Mn7Pd (Fm-3m) was studied in MACE-MPA-0 (machine-learned potential), where its polycrystalline shear modulus in the Voigt-Reuss-Hill approximation equals 69.71 GPa, its Hill Young's modulus E_H equals 170.6 GPa, its single-crystal elastic constant C11 equals 157.1 GPa, its single-crystal elastic constant C12 equals 75.78 GPa, its single-crystal elastic constant C44 equals 100.1 GPa and its isotropic Poisson ratio (VRH) equals 0.224. NiFe2W (P4/mmm) (external pressure of 7.5 GPa) was studied in DFT-PBEsol, where its average band velocity magnitude at E_F equals 2.750 10⁵ m/s and its maximum site-projected spin moment equals 0.000 μ_B. Within PBEsol+DMFT, BNbO4 (F-43m) (biaxially strained by -1% in the (001) plane) is found to have a highest long-lived on-site d-electron moment in the paramagnetic (PM) phase of 0.030 μ_B and a largest instantaneous d-electron local moment of 1.414 μ_B. Within DFT-PBEsol, GaTlCu2S4 (I-4) is found to have an atomic volume of 19.9 Å³/atom. Within hybrid DFT (HSE06), Li2SiS3 (Cmc2_1) (external pressure of 4 GPa) is found to have a computed band gap of 4.16 eV. Hf2IrSi2 (Immm) was studied in DFT (r2SCAN), where its D_calc equals 12.38 g cm⁻³, its mean NN distance equals 2.540 Å, its unit-cell edge length a equals 3.769 Å, its lattice parameter b equals 5.284 Å, its lattice constant c equals 8.153 Å and its average distance from the Ir site to its 4 nearest neighbors equals 2.383 Å. Within PET-OMAD-S (machine-learned potential), Sn2PbZnTe4 (P2/m) (remark: without LO-TO splitting) is found to have a highest phonon wavenumber at q = 0 (without LO–TO splitting) of 125 1/cm. Lu2Mn3Fe (R-3m) was studied in SevenNet-0 (machine-learned potential), where its single-crystal elastic constant C44 equals 20.05 GPa, its isotropic Poisson ratio (VRH) equals 0.415, its polycrystalline longitudinal elastic wave velocity v_l equals 3.445 km/s, its transverse wave speed c_T in a polycrystalline solid equals 1.315 km/s and its θ_D from the mean sound velocity equals 180.1 K. Within SCAN+rVV10, CsK3AuCl3 (Pm-3m) (+3% biaxial strain in the (111) plane) is found to have a strain energy of 3.210 meV atom⁻¹ and a ⟨σ_∥⟩ (tension positive) of 0.515 GPa. Within DFT-PBEsol, YAsO3 (R3m) is found to have a static dielectric constant of 7.4. Within hybrid DFT (HSE06), ordered AlP0.75Sb0.25 (R3m) (+2.4% strain along [0001], no Poisson relaxation) is found to have a computed band gap of 0.59 eV. AlSiCN (P3m1) (+2.4% biaxial strain in the (0001) plane, other dimensions held) was studied in DFT (r2SCAN), where its static dielectric constant equals 9.8. WRu (Cmmm) (on the lattice of TaRu) was studied in DFT-PBEsol, where its D(E) averaged from about 0.2 eV below to about 0.2 eV above E_F equals 0.523 states/eV per atom, its average band velocity magnitude at E_F equals 4.234 10⁵ m/s, its orientationally averaged unscreened plasma frequency equals 4.390 eV and its direction-averaged resistivity scaling figure of merit (ρ_0λ) equals 13.33 10⁻¹⁶ Ω m². Within DFT-PBEsol, ordered MgSe0.4Te0.6 (R3m) is found to have a wavenumber of the lowest-lying optical phonon at the Brillouin zone centre (negative if imaginary) of 25.47 1/cm, a mean electronic dielectric constant ε_∞ of 5.358 and a long-wavelength refractive index n_∞ averaged over polarisation directions of 2.315. Within DFT (LDA), Hf6Ga2C (P4/mmm) is found to have a D(E) averaged from about 0.2 eV below to about 0.2 eV above E_F of 0.774 states/eV per atom. Within DFT (LDA), calcium difluoride (CaF2) (Fm-3m) is found to have a computed band gap of 6.98 eV. When it is measured, the band gap is 12.1 eV (bulk). PtAl7 (Fmmm) was studied in DFT-PBEsol, where its atomic volume equals 15.4 Å³/atom. Within GFN1-xTB (tight binding), Al3PAs2 (Imm2) (+3% biaxial strain in the (001) plane) is found to have an atomic volume of 22.0 Å³/atom. Within DFT-PBEsol, Sc2ZnAl (P4/mmm) (+3% biaxial strain in the (110) plane, other dimensions held) is found to have a D(E) averaged from about 0.2 eV below to about 0.2 eV above E_F of 0.675 states/eV per atom, an average band velocity magnitude at E_F of 3.404 10⁵ m/s, a strain energy of 20.16 meV atom⁻¹ and a ⟨σ_∥⟩ (tension positive) of 5.414 GPa. Ba2Cu3Ag (Cm) was studied in optB88-vdW, where its D(E) averaged from about 0.4 eV below to about 0.4 eV above E_F equals 0.436 states/eV per atom. Within HISS, Pt2TiCaGe (I-4m2) (remark: without LO-TO splitting) is found to have a highest phonon wavenumber at q = 0 (without LO–TO splitting) of 280 1/cm. ordered In0.25Al0.75As0.25Sb0.75 (P3m1) was studied in PET-MAD-S 1.6 (machine-learned potential), where its single-crystal elastic constant C44 equals 21.86 GPa, its isotropic Poisson ratio (VRH) equals 0.284, its hardness (Vickers, empirical estimate) equals 4.000 GPa, its polycrystalline longitudinal elastic wave velocity v_l equals 4.398 km/s, its transverse wave speed c_T in a polycrystalline solid equals 2.415 km/s and its θ_D from the mean sound velocity equals 260.7 K. Within DFT (LDA), Cr4MnCaSe8 (F-43m) (uniaxially strained by +0.5% along [111]) is found to have a maximum site-projected spin moment of 4.652 μ_B. Within PET-OMAD-S (machine-learned potential), BaZrP2 (R-3m) is found to have a single-crystal elastic constant C44 of 59.94 GPa, an isotropic Poisson ratio (VRH) of 0.262, a polycrystalline longitudinal elastic wave velocity v_l of 5.113 km/s, a transverse wave speed c_T in a polycrystalline solid of 2.903 km/s and a θ_D from the mean sound velocity of 332.7 K.